DFT results

Calculations on the (010) surface plane of monoclinic Ga2AlAsSe3 (Cm) (3.9 Å thick film) with MGGAC yield an electron affinity of 3.24 eV.
Calculations on the (100) surface plane of tetragonal Sr4PbSe5 (I4/m) (9.8 Å thick film) with PBEsol yield an electron affinity of 2.27 eV.
With LDA, we obtain for the (11-20) surface of Mg2CdZnO4 (P3m1) (5.0 Å film) an electron affinity of 4.21 eV.
With SG4, we obtain for a 2D slab of TaMoSe4 an electron affinity of 5.05 eV.
Calculations on the (001) surface of GdNbO4 (I41/a) (8.3 Å film) with PBEsol yield an electron affinity of 4.09 eV.
With PBEsol, we obtain for the (11-20) surface of MgPbSe2 (R3m) (8.0 Å film) an electron affinity of 3.17 eV.
With r2SCAN, we obtain for a (010) thin film of IrAsTe (t ≈ 12 Å, outermost Te atoms replaced with Se) an electron affinity of 4.55 eV.
Calculations on the (11-20) surface plane of trigonal KMgSbCl6 (P312) (6.7 Å thick film) with HISS yield an electron affinity of 3.08 eV.
With MS1, we obtain for the (100) surface plane of orthorhombic GaAl2PSb2 (Imm2) (6.3 Å thick film) an electron affinity of 4.84 eV.
Calculations on the (001) surface plane of clinopyroxene CaZnGe2O6 (C2/c) (10.5 Å thick film) with EV93 yield an electron affinity of 2.85 eV.
With HSE06, we obtain for the (110) surface plane of lautite (CuAsS) (Pnma) (5.3 Å thick film) an electron affinity of 4.86 eV.
With HLE17, we obtain for the (001) surface plane of orthorhombic BaAg2GeS4 (I222) (8.0 Å thick film) an electron affinity of 4.28 eV.
Calculations on the (100) surface of RbGdTe4 (P4/nbm) (6.8 Å film) with HSE06 yield an electron affinity of 3.71 eV.
Calculations on a neutral Se-on-Sn antisite (next to 5 S and 1 Se) in a sheet of Sn3S4Se2 (27-atom cell) with r2SCAN yield an electron affinity of 5.05 eV.
With r2SCAN, we obtain for the (010) surface plane of orthorhombic ordered In0.5Ga0.5Sb (Pmc21) (7.7 Å thick film) an electron affinity of 3.97 eV.
Calculations on a 2D slab of monoclinic W3Mo2S6Se4 (Cm) (2-layer) with TASK yield an electron affinity of 3.80 eV.
Calculations on the (100) surface of Sr5N2S2 (C2/m) (11.3 Å film) with r2SCAN yield an electron affinity of 1.90 eV.
With PBEsol, we obtain for a sheet of HfPt3Se8 an electron affinity of 4.61 eV.
Calculations on the (001) surface plane of cubic TlCl (Fm-3m) (12.7 Å thick film) with PBEsol yield an electron affinity of 2.65 eV.
With PBEsol, we obtain for the (11-20) surface plane of rhombohedral ZnSiO3 (R3m) (7.8 Å thick film) an electron affinity of 4.33 eV.
With LDA, we obtain for the (010) surface of PbCd2SeTe2 (Cm) (4.5 Å film) an electron affinity of 3.74 eV.
With optB88-vdW, we obtain for the (110) surface plane of monoclinic Cu2HfSe2Te (C2/m) (7.7 Å thick film) an electron affinity of 4.17 eV.
Calculations on the (001) surface plane of tetragonal LaTaO4 (I41/a) (5.7 Å thick film) with vdW-DF2 yield an electron affinity of 3.06 eV.
Calculations on the (100) surface plane of monoclinic KAuBr3 (C2/m) (16.2 Å thick film) with optB88-vdW yield an electron affinity of 5.20 eV.
Calculations on a sheet of Bi2In2Sb2Te9 (C2/m) (1 layer) with HSE12s yield an electron affinity of 4.72 eV.
With BLYP, we obtain for the (010) surface plane of orthorhombic Mg2Zn3S4Se (Imm2) (7.8 Å thick film) an electron affinity of 3.09 eV.
Calculations on the (110) surface plane of perite PbBiO2Cl (20.4 Å thick film) with r2SCAN yield an electron affinity of 2.92 eV.
With r²SCAN+D3(BJ)-ATM, we obtain for a sheet of Hf2Zr2S5Te3 (Pm) (1 layer) an electron affinity of 5.12 eV.
With PBEsol, we obtain for the (11-20) surface plane of rhombohedral Pb4CdS3Se2 (R3m) (8.3 Å thick film) an electron affinity of 3.46 eV.
With r²SCAN+D3(BJ), we obtain for a 2D slab of trigonal Lu2CAt2 (P-3m1) (3-layer) an electron affinity of 4.07 eV.
Calculations on the (010) surface plane of orthorhombic Cd3Se2Te (Fdd2) (19.8 Å thick film) with mTASK yield an electron affinity of 3.46 eV.
With TASK, we obtain for a 2D slab of orthorhombic InSb3S6 (Cmc21) (2-layer) an electron affinity of 3.86 eV.